Computed values

Calculations on a surface O atom (bonded to H and Hf; accepting 2 H bonds from O; 0.3 Å below the surface's top heavy atom; one of 3 alike) of hydroxyl-covered m-HfO₂(1̄11) with terminal OH at 2.3/nm², bridging OH at 2.3/nm² and H₂O at 2.3/nm² with HSE06 ΔSCF on r²SCAN+rVV10 geometries (remark: its lab check passed, but had no case like this) yield a binding energy E_b of the oxygen 1s level with respect to the vacuum level on a scale anchored to one measured peak of 535.92 eV and an O 1s chemical shift referenced to the substrate's own O 1s line of 1.20 eV. With r²SCAN ΔSCF on r²SCAN+rVV10 geometries, we obtain for a surface O atom (bonded to Si, and to Sn of the adsorbate; 0.4 Å below the adsorbate-free surface's top heavy atom) beside the adsorbed product of the step O-Sn(NMe2)3* + H2O → O-Sn(NMe2)2(OH)* + HNMe2 (earlier: Sn(NMe2)4 binds at O-H and loses NMe2 as HNMe2) on α-cristobalite SiO₂ (101) with silanol number α_OH = 4.9 nm⁻² (single silanols) (surface concentration Γ = 0.61 nm⁻²) (remark: its lab check passed, but had no case like this; the product may have lower forms) an O 1s BE (vs. E_vac of the adsorbate-free surface, one-point calibration to experiment) of 536.95 eV, an O 1s chemical shift referenced to the substrate's own O 1s line of -1.03 eV, an initial-state part of BE(O 1s) − BE(substrate O 1s) of -0.41 eV and an O 1s core-level shift from the substrate line (final-state part only) of -0.62 eV. With PBEsol ΔSCF on r²SCAN+rVV10 geometries, we obtain for a surface O atom (bonded to Al, and to Si of the adsorbate; 0.5 Å above the adsorbate-free surface's top heavy atom) beside intact adsorbed Si2Cl6 on hydroxylated α-Al₂O₃(0001) (15.3 bridging OH/nm²) (surface concentration Γ = 0.73 nm⁻²) (remark: its lab check passed, but had no case like this; partly dissociated, with a bond stretched by over 18%; a bond of the surface opens) an O 1s BE (vs. E_vac of the adsorbate-free surface, one-point calibration to experiment) of 534.78 eV and an O 1s chemical shift referenced to the substrate's own O 1s line of 0.43 eV.